Computed values

Formula, Space group, System, Functional, Remark, Conduction-band effective mass [m₀]
LaAgF4, P4/mmm, -, DFT (r2SCAN), -, 0.57
magnesium tin beryllium selenide (Mg₂SnBeSe₄), C2/m, -, DFT (r2SCAN), -, 0.38
SnF4, C2/c, -, DFT (LDA), -, 0.40
Sn₂Ir₂SeS, Pc, -, DFT (r2SCAN), -, 1.75
C₁₆H₁₅, P-1, -, DFT (LDA), doubtful, 1.89
C₆H₁₂N₄O₈Ge, P-1, -, rVV10, doubtful, 8.14
C₆H₄Br₂O₂Se, Pc, at 0.5 GPa, DFT (LDA), doubtful, 1.07
barium scandium tantalum oxide (Ba₂ScTaO₆), P4/mmm, -, DFT (PBEsol), doubtful, 0.43